{"formula": "gas-phase reaction [RhCl(CO)2]2 → 2 RhCl(CO)2", "xc": "a collision-limit estimate on PBE0-D3(BJ)", "remark": "not checked against measurements", "upper-limit estimate of log10(k∞ / s⁻¹) at T = 200 °C": -6.8, "upper-limit estimate of log10(k∞ / s⁻¹) at T = 300 °C": -2.1, "upper-limit estimate of log10(k∞ / s⁻¹) at T = 400 °C": 1.2}
{"formula": "the aqueous cleavage of the Si-O bond of Si(OH)2-O in the ring Si(OH)2O(SiH2O)3 (a cluster model of SiO2) by H3PO4 with H3O⁺", "case": "3 further explicit waters, etchant at 1 mol/L, its parts already together, associative path", "xc": "r2SCAN-D4/SMD//B3LYP-D4", "remark": "this method missed its lab check", "Gibbs free energy barrier at 25 °C (largest rise from the reactants or any preceding minimum) [kJ/mol]": 67.1, "log10(k_Eyring/s⁻¹) per bond at 25 °C with 1 mol/L pre-associated etchant": 1.0}
{"formula": "a-InGaO (In:Ga = 1:5)", "case": "O atom (bonded to 1 In and 2 Ga at 1.83 to 2.07 Å), quenched sample no. 5, free of defects", "xc": "LAK on r2SCAN geometries", "remark": "such values missed their lab check; a learned potential made the glass", "C_Q (e²qQ/h) of ¹⁷O [MHz]": 5.20}
{"formula": "Ge dangling bond backed by two Si and one Ge near the interface of SiO2 on relaxed Si0.5Ge0.5(001)", "case": "0.9 Å into the Si0.5Ge0.5 from interface 1, total charge +1, reaction: Ge-H → bare Ge + H in a nearby bond", "xc": "HISS", "remark": "one path at one site in one model; the products have a lower arrangement; the same calculation in HSE06 missed its lab check", "E_fin relative to the neutral passivated site and a separate hole at the Si0.5Ge0.5 VBM [eV]": 2.14}
{"formula": "Ge(100)-2×1 surface saturated with H–Ge–Ge–OH dimers, all oriented the same way within a row", "case": "N atom (in C9H17N2Zr; bonded to 2 C and Zr; accepting an H bond from O; one of 2 alike) of the adsorbed product of the step O-H* + ZrCp(NMe2)3 → O-Zr(C5H5)(NMe2)2* + HNMe2, at a coverage of 0.78/nm²", "xc": "r2SCAN ΔSCF on r2SCAN+rVV10 geometries", "remark": "its lab check passed, but had no case like this; the product may have lower forms", "binding energy Eb of the nitrogen 1s level with respect to the vacuum level of the surface without adsorbates (calibrated to one measured line) [eV]": 402.33}
{"formula": "vitreous TiSi2O6", "case": "reaction Si-O + H2O → Si-OH + H-O of one molecule with one Si-O bond, at one 1.66 Å bond of the attacked SiO4 unit, selected for low transition-state energy, the leaving O bridging 1 Si and 1 Ti at an angle of 142°", "xc": "r2SCAN+rVV10", "remark": "a learned potential made the glass", "computed zone-center band gap of the bare supercell before adding the molecule [eV]": 3.71, "computed cell bandgap at the Γ point with the molecule adjacent, prior to reaction [eV]": 3.69, "computed supercell bandgap at the Γ point in the transition state [eV]": 3.59, "computed cell bandgap at the Γ point after the reaction [eV]": 3.76}
{"formula": "the aqueous cleavage of the Hf-O bond of HfF3-OSi(OH)3 (a cluster model of a silicate of Hf) by HCl", "case": "3 further explicit waters, etchant at 1 mol/L, its parts already together, a path on which the metal first binds the new group", "xc": "r2SCAN-D4/SMD//B3LYP-D4", "remark": "this method missed its lab check; the change with temperature is unreliable; the metal has fewer neighbors than in many solids, so may react far more easily than its film; the metal may hold too few waters; ωB97M-V's barriers on metals are below measured ones; forms with a further bridge, which can be much lower, were left out", "log10(k_Eyring/s⁻¹) per bond at 80 °C with 1 mol/L pre-associated etchant": 6.5}
{"formula": "near-interface V_As–F defect at Al2O3 on the cation-terminated In0.5Ga0.5As(001) surface", "case": "distance into In0.5Ga0.5As from interface 1: 4.9 Å (upper cation-terminated (001) face of In0.5Ga0.5As, Al2O3 overlayer)", "xc": "r²SCAN", "remark": "one site in one model; includes a wider rearrangement of the stack; not checked against measurements", "detachment energy of fluorine as a free atom, with the charge state staying at +2 [eV]": 5.71, "detachment energy of fluorine as a free atom, with the charge state staying at +1 [eV]": 4.59, "detachment energy of fluorine as a free atom, with the charge state staying at 0 [eV]": 5.21, "E_bind(F) (relative to the isolated atom, εF at the VBM of In0.5Ga0.5As, positive if exothermic) [eV]": 4.99, "BE w.r.t. free F atom (positive = bound, midgap EF in In0.5Ga0.5As) [eV]": 4.89, "binding energy relative to an isolated F atom with the Fermi level at the conduction band minimum of In0.5Ga0.5As (positive = bound) [eV]": 4.86}
{"formula": "reaction Rh(C2H4)2(Cp)* → Rh(C2H4)(Cp)* + C2H4* on Rh(211) precovered with 11.2 H per nm²", "case": "1.78 nm² surface supercell", "xc": "harmonic transition-state theory on r2SCAN+rVV10//rev-vdW-DF2", "remark": "the same calculation in rev-vdW-DF2 missed its lab check on clean surfaces' barriers; an adsorbate's ring lies on the surface, and has nearly left its metal; an adsorbed state may be short-lived; the slab's lower magnetic state isn't used; may be too fast, as any rise to the separated fragments isn't counted; further bonds break past the saddle", "log10 kf(200 °C) in s⁻¹": 12.7, "log10 kf(300 °C) in s⁻¹": 12.8, "log10 kf(400 °C) in s⁻¹": 12.8}
{"formula": "Ta4N3", "sg": "I4/mmm", "case": "H migration by the interstitial mechanism", "xc": "r²SCAN", "remark": "not checked against measurements", "activation energy for migration in the (001) plane neglecting zero-point energy [eV]": 2.89, "migration energy Em within the (001) plane including zero-point energy [eV]": 2.98}
{"formula": "Ni solute at the Σ7(0001) twist GB in hcp Ru", "case": "0.75 solutes per nm² of boundary", "xc": "PBEsol", "remark": "the same calculation in r2SCAN missed its lab check", "most negative segregation energy among the sites, from the most stable site in bulk Ru (negative = attractive) [eV]": -0.39}
{"formula": "Ge–Ge bond rupture on NH2O⁻ attack in aqueous medium (germanium represented by the cluster GeH2(OH)–GeH3)", "case": "extra explicit waters: 3, etchant: 1 M, mechanism: associative", "xc": "r2SCAN-D4/SMD//B3LYP-D4", "remark": "this method missed its lab check; the change with temperature is unreliable; ωB97M-V's barriers for Ge and SiGe are far above those from measured etch rates", "log₁₀(k_TST/s⁻¹) per bond (80 °C, [etchant] = 1 M)": 1.8}